According to DFT (PBE), the (110) surface of Nb (Im-3m) (14.0 Å film) has a mean nearest-neighbour distance of 2.806 Å, a separation of the film's two opposite outermost atomic planes of 11.49 Å and a shortest interatomic distance d_min of 2.786 Å.
At the DFT (r2SCAN) level, As substituting for Ge (site 4 of 4) in Ge2Si5 (Imm2) (1 in 8) shows a computed widest band gap in the vicinity of the Fermi level of 0.318 eV and a computed energy gap between occupied and unoccupied states of 0.000 eV.
At the HSE06+D3(BJ) level, a (11-20) slab of wurtzite ZnSe (d_slab = 11.9 Å) shows an E_vac − E_CBM of 3.3 eV. Measurements on ZnSe (cubic, F-43m) find an electron affinity of 4.09 eV.
According to DFT (PBEsol), a (001) slab of Ta2NbSi6 (tantalum niobium silicide) (C222, No. 21) (d_slab = 13.1 Å) has a specific surface energy of 2.7 J/m².
At the HSEsol level, a (001) slab of rock-salt PbTe (Fm-3m, No. 225) (d_slab = 6.4 Å) shows an E_vac − E_CBM of 3.2 eV. In experiments on PbTe (Fm-3m), the electron affinity is 4.7 eV.
According to DFT (PBEsol), A15 V3Si (Pm-3n) (remark: doubtful) has a density of states N(E) averaged over approximately EF ± 0.4 eV of 1.153 states/eV per atom.
At the DFT (PBE) level, ordered ZnSe0.25Te0.375S0.375 (Pm, No. 6) shows a directionally averaged hole effective mass (harmonic mean) of 0.238 m₀ and an energy relative to the composition-weighted average of Zn4SeTe3 and Zn4SeS3 in their R3m forms of 32.34 meV/atom.
According to PET-OMAD-S (machine-learned potential), Se substituting for N in HfZrCN (P3m1) (1 in 9) has a substitutional energy of 3.3 eV.